DFT results

CoPt3Ni2 (space group C2/m), (100) face, film thickness 6.5 Å | r²SCAN+rVV10 | surface energy: 2.02 J/m²
AuCuIn2Te4 (space group I-42m), thallium at the indium position, 1 of 8 replaced | HSE06 | calculated widest gap near the Fermi level: 0.288 eV | calculated gap between filled and empty levels: 0.288 eV
CuBC4N4 (copper(I) tetracyanoborate) (space group P-43m), arsenic at the boron position, 1 of 4 replaced | PET-MAD-S 1.6+D3(BJ) (machine-learned potential) | substitution energy: 4.00 eV
CaZn (space group Cmcm), neutral calcium vacancy, 24-site supercell, μ_Zn at the Zn-rich limit | PBEsol | defect formation energy: 1.58 eV